Calculated properties

Within r2SCAN+rVV10, TiCl4 adsorbate on a clean bixbyite Y2O3(111) slab (molecular adsorption, coverage 0.52 nm⁻²) (remark: at best metastable, as a reacted form is lower in r2SCAN+rVV10) is found to have a shortest Cl_ads–Y_surf bond distance of 2.85 angstrom, a shortest Ti_ads–O_surf bond distance of 1.73 angstrom and a largest change in Ti-Cl bond length on adsorption of 0.277 angstrom.